Computed values

| compound | system | theory | remark | Gibbs energy rise at 25 °C (between the two points that set ωB97M-V's barrier) [kJ/mol] |
|---|---|---|---|---|
| Ge–Si bond cleavage in Ge(SiH3)(OH)2-SiH3 (a cluster model of SiGe) by HF2⁻ in aqueous solution | with 3 extra explicit water molecules and 1 M etchant, via an associative route | B3LYP-D4/C-PCM | this method missed its lab check; ωB97M-V's barriers for Ge and SiGe are far above those from measured etch rates | 150.2 |
| ethylenediamine-mediated hydrolysis of the Si–O linkage in the SiO2 model compound Si(OH)3-OSiH3 under aqueous conditions | with 3 extra explicit water molecules and 1 M etchant, via an associative route | B3LYP-D4/C-PCM | this method missed its lab check | 48.7 |
| the aqueous cleavage of the Si-C bond of Si(OH)3-CH2SiH3 (a cluster model of SiC or SiCO) by F⁻ with NH4⁺ | 3 further explicit waters, etchant at 1 mol/L, its parts already together, associative path | B3LYP-D4/C-PCM | this method missed its lab check | 161.1 |
| aqueous reaction of water with the SiO2 model cluster Si(OH)3-OSiF3 that breaks the Si–O bond | extra explicit H2O: 3, medium: pure water, mechanism: associative | B3LYP-D4/C-PCM | this method missed its lab check | 67.7 |
| rupture of the Si–O bond of SiH2(SiH3)-OH, a molecular model of silicon, by HF in aqueous medium | with 3 extra explicit water molecules and 1 M etchant, via an associative route | B3LYP-D4/C-PCM | this method missed its lab check | 62.0 |
| aqueous cleavage of the B-N bond of B(NH2)(OH)-NHB(NH2)2 (a cluster model of boron nitride) by F⁻ | with 3 extra explicit water molecules and 1 M etchant, via an associative route | B3LYP-D4/C-PCM | this method missed its lab check | 103.0 |
| splitting of the silicon–hydrogen bond of Si(GeH3)(OH)2–H (a cluster mimicking SiGe) by HF dissolved in water | with 3 extra explicit water molecules and 1 M etchant, via an associative route | B3LYP-D4/C-PCM | this method missed its lab check | 74.9 |
| Si–N bond cleavage by F⁻ in the silicon nitride cluster model Si(NH2)(OH)2-NHSiH3 in aqueous solution | with 3 extra explicit water molecules and 1 M etchant, via an associative route | B3LYP-D4/C-PCM | this method missed its lab check; ωB97M-V's Si-N barriers are far below those from measured etch rates | 81.5 |
| hydrolytic cleavage of the tin–oxygen bond of the SnO2 model compound Sn(OH)3-OSn(OH)3 by H3O⁺ in aqueous acid | extra explicit H2O: 2, etchant: 1 mol/L, reaction type: hydrolysis | B3LYP-D4/C-PCM | this method missed its lab check; the metal has fewer neighbors than in many solids, so may react far more easily than its film; the metal may hold too few waters; ωB97M-V's barriers on metals are below measured ones; forms with a further bridge, which can be much lower, were left out | 51.3 |
| the aqueous cleavage of the Si-O bond of SiF2-O in the ring SiF2O(SiH2O)4 (a cluster model of SiO2) by HF | 3 further explicit waters, etchant at 1 mol/L, associative path | B3LYP-D4/C-PCM | this method missed its lab check | 55.2 |
| the aqueous cleavage of the Si-O bond of Si(OSiH3)3-OH (a cluster model of SiO2) by NH2OH (by its O) | 3 further explicit waters, etchant at 1 mol/L, associative path | B3LYP-D4/C-PCM | this method missed its lab check | 81.7 |
| the aqueous oxidation of the Ge-Si bond of Ge(SiH3)(OH)2-SiH3 (a cluster model of SiGe) by H2O2 | 3 further explicit waters, etchant at 1 mol/L, multistep oxidation | B3LYP-D4/C-PCM | this method missed its lab check; ωB97M-V's barriers for Ge and SiGe are far above those from measured etch rates | 81.4 |
| Sn–O bond cleavage in Sn(CH3)(OH)2-OSn(OH)2CH3 (tin-oxo photoresist cluster model) by NH3 in aqueous solution | extra explicit waters: 3, etchant: 1 M, path: new group binds to the metal first | B3LYP-D4/C-PCM | this method missed its lab check; the metal has fewer neighbors than in many solids, so may react far more easily than its film; the metal may hold too few waters; ωB97M-V's barriers on metals are below measured ones; forms with a further bridge, which can be much lower, were left out | 28.3 |
| wet-chemical oxidation of the Si-H bond in a SiH(GeH3)2-H cluster representing SiGe by aqueous HO2⁻ | 3 additional explicit water molecules, 1 M etchant, stepwise oxidation | B3LYP-D4/C-PCM | this method missed its lab check | 83.4 |
| the aqueous cleavage of the Si-O bond of Si(NH2)2(OH)-OSiH3 (a cluster model of silicon oxynitride) by water (helped by H3PO4) | 3 further explicit waters, etchant at 1 mol/L, associative path | B3LYP-D4/C-PCM | this method missed its lab check; probably overstates the barrier, as another protonated group would leave first | 68.1 |
| Si–N bond-breaking reaction between HF2⁻ and a cluster mimicking silicon nitride (Si(NHSiH3)3-NH2) under aqueous conditions | with 3 extra explicit water molecules and 1 M etchant, via an associative route | B3LYP-D4/C-PCM | this method missed its lab check; ωB97M-V's Si-N barriers are far below those from measured etch rates | 44.3 |
| Si–Ge bond oxidation in SiH2(GeH3)-GeH3 (SiGe cluster model) by aqueous H2SO5 | one-step oxidation mechanism, with 3 additional explicit waters, etchant as a preformed complex at 1 M | B3LYP-D4/C-PCM | this method missed its lab check; ωB97M-V's barriers for Ge and SiGe are far above those from measured etch rates | 113.0 |
| the aqueous oxidation of the Si-H bond of Si(OSiH3)3-H (a cluster model of silicon's native oxide) by ClO⁻ | 3 further explicit waters, etchant at 1 mol/L, multistep oxidation | B3LYP-D4/C-PCM | this method missed its lab check | 61.0 |
| aqueous Si–N bond cleavage by H2O, assisted by H3PO4, in the hydrogen-rich nitride or polysilazane cluster model SiH3-NHSiH3 | with 3 extra explicit water molecules and 1 M etchant, via an associative route | B3LYP-D4/C-PCM | this method missed its lab check; ωB97M-V's Si-N barriers are far below those from measured etch rates | 50.9 |